First-principles data

| Crystal | Symmetry | System | measured | Method | Remark | Result |
|---|---|---|---|---|---|---|
| HfS₄Sn | P3m1 | - | - | r2SCAN+D3(BJ) | - | unit-cell edge length a 3.640 Å; unit-cell edge length c 11.88 Å; crystal density 5.181 g/cc; average nearest-neighbor distance 2.551 Å |
| AlCoTi₂ | P4/mmm | - | - | PET-OMat-S (machine-learned potential) | without LO-TO splitting | highest Γ-point phonon frequency 292 cm-1 |
| potarite (HgPd) | P4/mmm | - | - | DFT-PBEsol | - | bulk modulus 147 GPa |
| 3R-moly disulfide | R3m | -0.5% biaxial strain in the (0001) plane | unstrained MoS2 (3R, R3m): a = 3.16, c = 18.33 Å, density = 5.0098 g/cm³ (single crystal) | PBE+D3(BJ) | - | unit-cell edge length a 3.136 Å; unit-cell edge length c 18.01 Å; crystal density 5.199 g/cc; average nearest-neighbor distance 2.395 Å; distance from sulfur to the closest atom in its first coordination shell 2.395 Å; longest center-to-vertex distance in the S coordination polyhedron 2.396 Å |
| MoReS₄ | - | two-dimensional structure | - | DFT-PBE | - | average nearest-neighbor distance 2.395 Å; thickness between the outermost atoms 3.271 Å; unit-cell edge length a 3.139 Å; cell parameter along the b axis 5.560 Å; ⟨d_NN⟩ (S site, 3-fold coordination) 2.414 Å |
| CuMgO₆Zn₄ | P3m1 | - | - | DFT-PBE | - | unit-cell edge length a 3.279 Å; unit-cell edge length c 15.81 Å; crystal density 5.024 g/cc; average nearest-neighbor distance 1.990 Å; distance from magnesium to the closest atom in its first coordination shell 1.978 Å; longest center-to-vertex distance in the Mg coordination polyhedron 2.004 Å |
| In₈N₇P | Cm | - | - | DFT-PBE | - | ⟨d_NN⟩ (P site, 4-fold coordination) 2.462 Å |
| GeSe | - | sheet, +0.75% uniaxial strain along a shortest lattice vector | - | DFT-PBEsol | - | E_vac − E_VBM 4.34 eV |
| ordered MnS₀.₅Te₀.₅ | P2₁/m | -2.4% uniaxial strain along [001] | - | DFT-PBE | - | unit-cell edge length a 6.703 Å; cell parameter along the b axis 3.841 Å; unit-cell edge length c 6.562 Å; crystal density 5.627 g/cc; average nearest-neighbor distance 2.622 Å; distance from manganese to the closest atom in its first coordination shell 2.555 Å |
| In2Al5BN8 | P3m1 | - | - | PET-MAD-S 1.6 (machine-learned potential) | - | E_f -0.98 eV per atom |
| CdSSeZn | R3m | - | - | WC | - | m_e* 0.10 m_e |
| KLiNa₂O₂ | I4mm | - | - | DFT-PBEsol | - | lowest ω_opt(Γ) (< 0 if imaginary) 52.81 cm-1; average high-frequency dielectric constant 3.208; directionally averaged long-wavelength refractive index 1.791 |
| MoO₉W₂ | Cmmm | +3% biaxial strain in the (010) plane, other dimensions held | - | DFT-PBEsol | doubtful | energy relative to the unstrained structure 38.60 meV per atom |
| Al2PAs | Pmn21 | - | - | PBE+D3(BJ) | - | E_f -0.53 eV per atom |
| Al₂As₃Ga | P3m1 | -2.4% biaxial strain in the (0001) plane | - | DFT-PBE | - | average volume per atom 22.8 Å3/atom |
| PbMgSSe | P3m1 | - | - | DFT-PBE | - | m_e* 0.44 m_e |
| LiMgP | P6̄2m | - | - | DFT-PBE | - | lowest ω_opt(Γ) (< 0 if imaginary) 87.22 cm-1 |
| CoZnAsBr | R3m | - | - | DFT-PBEsol | - | E_f -0.10 eV per atom |
| BaHf₂O₆Pb | P4/mmm | +2.25% shear strain between [110] and [001] | - | DFT (LDA) | - | calculated direct gap E_g,dir 3.469 eV |
| AlGa₂O₆Sc | R3 | - | - | GW (G₀W₀@PBE) | - | calculated electronic band gap 5.67 eV |
| Ge₃Si₂Sn | C222 | -2% biaxial strain in the (001) plane | - | DFT-PBEsol | - | unit-cell edge length a 5.614 Å; cell parameter along the b axis 16.83 Å; unit-cell edge length c 5.836 Å; crystal density 4.731 g/cc; average nearest-neighbor distance 2.432 Å; distance from germanium to the closest atom in its first coordination shell 2.397 Å |
| InGaSe2 | I222 | -1% biaxial strain in the (001) plane | - | DFT-PBEsol | doubtful: the gap is so narrow that the bands may be crossed or inverted | calculated electronic band gap 0.05 eV |
| CdPbSeTe | R3m | +2.4% biaxial strain in the (10-10) plane, other dimensions held | - | PET-OMat-S (machine-learned potential) | - | energy relative to the unstrained structure 8.248 meV per atom; average in-plane normal stress (+ tensile, − compressive) 1.524 GPa |
| ordered Hg₀.₅Mg₀.₅S | Cm | - | - | DFT-PBE | - | ⟨d_NN⟩ (Mg site, 4-fold coordination) 2.479 Å |
| Sn3N4 | P31c | - | - | DFT-r2SCAN | doubtful: it includes the strain energy of another functional's geometry | E_f 0.22 eV per atom |
| O₆Pb₂SnZr | Cm | +1.2% biaxial strain in the (001) plane | - | HSE06@PBE | - | calculated direct gap E_g,dir 3.659 eV |
| SrSnCrNbO6 | F-43m | - | - | PBE+U | not the ground state | maximum spin magnetic moment on a single atom 2.798 μB |
| BrCu₂P | R3m | - | - | DFT-PBE | - | E_f -0.02 eV per atom |
| Hf2Ti2VN5 | R-3m | -3% uniaxial strain along [11-20] | - | DFT-PBE | - | average volume per atom 10.1 Å3/atom |
| AlGa₅N₅P | P3m1 | at 8 GPa | - | r2SCAN+D3(BJ) | - | N(E) within ~0.4 eV of E_F 0.044 states/eV per atom |
| GeNiPdSi | Pmn2₁ | - | - | DFT-PBEsol | - | E_f -0.47 eV per atom |
| cubic perovskite calcium hafnium oxide | Pm3̄m | - | - | DFT-PBEsol | doubtful | hole conductivity effective mass (directional harmonic mean) 1.938 m_e |